Simulation summary

Formula  Symmetry  Case  Theory  Remark  Result
C₁₀H₁₄N₄O₃  P1̄, triclinic  -  LDA  -  average electron effective mass 1.72 m₀
ordered In₀.₅Al₀.₅Se₀.₂₅S₀.₇₅  Cm, monoclinic  40% unlike-species pairs, Cm ordering  r²SCAN  -  average volume per atom 26.7 Å³ per atom
Zr₈V intermetallic  I4/mmm, tetragonal  +3% equibiaxial strain in (001)  PBEsol  -  average volume per atom 21.3 Å³ per atom
cobalt nickel silicide CoNiSi₂  Pmn2₁, orthorhombic  -  r²SCAN  -  average volume per atom 11.7 Å³ per atom
manganese phosphide Mn₄P₃  C2/m, monoclinic  with the lattice vectors of Mn₄As₃  HSE06  -  calculated E_g 0.00 eV
bismuth niobium oxide BiNbO₄  P2/c, monoclinic  -  r²SCAN  -  enthalpy of formation -2.34 eV atom⁻¹
strontium uranium cadmium oxide Sr₂UCdO₆  Fm3̄m, cubic  -  HSE12s  -  calculated E_g 4.12 eV
TiMnIrNi intermetallic  P4₂/mmc, tetragonal  -  PBEsol  doubtful: it relaxed to a cell whose proportions differ from the given one's by over 8%  polycrystalline shear wave velocity 2.998 km/s; θ_D from elastic constants 427.0 K
MnCo₃Pt₂Ni₂ intermetallic  P4̄m2, tetragonal  under 16 GPa pressure  r²SCAN  -  net magnetic moment μ 1.41 μ_B/atom
Ca₄MgTe₄S  Immm, orthorhombic  -  r²SCAN  -  enthalpy of formation -1.79 eV atom⁻¹
Ta2NbSe4  Pm  -  optPBE-vdW  -  enthalpy of formation -0.75 eV atom⁻¹
Pd₃Sn₄ intermetallic  C2/m, monoclinic  -  r²SCAN  -  calculated E_g 0.00 eV